Simulation summary

Formula; Space group; System; Functional; Result
CdMgTe2; P-4m2, #115; uniaxially strained by +1.2% along [001]; GGA-PBEsol; "lattice constant a 4.561 Å; lattice constant c 6.514 Å; density 4.803 g/cm³; mean distance to the nearest neighbour 2.795 Å; shortest distance from Cd to its first shell of neighbours 2.816 Å; longest distance from Cd to its first shell of neighbours 2.816 Å"
CHf5N4; R-3m, #166; uniaxially strained by +0.75% along [1-100]; GGA-PBE; "lattice constant a 3.244 Å; lattice constant c 39.32 Å; density 13.41 g/cm³; mean distance to the nearest neighbour 2.268 Å; shortest distance from N to its first shell of neighbours 2.263 Å; longest distance from N to its first shell of neighbours 2.330 Å"
Al3Cu2Ir; Cmmm, #65; (001) plane strained biaxially by +1.2%; r²SCAN; "lattice constant a 4.249 Å; lattice constant b 12.71 Å; lattice constant c 2.938 Å; density 8.381 g/cm³; mean distance to the nearest neighbour 2.564 Å; shortest distance from Al to its first shell of neighbours 2.558 Å"
Al2PtRh; P4/mmm, #123; (001) plane strained biaxially by -1.5%; GGA-PBEsol; "lattice constant a 3.043 Å; lattice constant c 5.843 Å; density 10.80 g/cm³; mean distance to the nearest neighbour 2.590 Å; shortest distance from Pt to its first shell of neighbours 2.624 Å; longest distance from Pt to its first shell of neighbours 3.043 Å"
As2MgSi; R-3m, #166; (0001) plane strained biaxially by +3%; GGA-PBEsol; "lattice constant a 3.735 Å; lattice constant c 19.19 Å; density 4.346 g/cm³; mean distance to the nearest neighbour 2.628 Å; shortest distance from Mg to its first shell of neighbours 2.814 Å; longest distance from Mg to its first shell of neighbours 2.814 Å"
Hf5N6Zr; P2/m, #10; (001) plane strained biaxially by -1%; r²SCAN; "lattice constant a 5.488 Å; lattice constant b 3.164 Å; lattice constant c 7.909 Å; density 12.91 g/cm³; mean distance to the nearest neighbour 2.235 Å; shortest distance from Zr to its first shell of neighbours 2.297 Å"
CMo4N5Ta2; P3m1, #156; (0001) plane strained biaxially by +1%; GGA-PBE; "lattice constant a 2.926 Å; lattice constant c 17.18 Å; density 10.79 g/cm³; mean distance to the nearest neighbour 2.200 Å; shortest distance from Ta to its first shell of neighbours 2.217 Å; longest distance from Ta to its first shell of neighbours 2.246 Å"
CsHClF; Ima2; -1.5% biaxial strain in the (010) plane; GGA-PBEsol; "lattice constant a 8.201 Å; lattice constant b 7.005 Å; density 3.305 g/cm³; mean distance to the nearest neighbour 1.747 Å"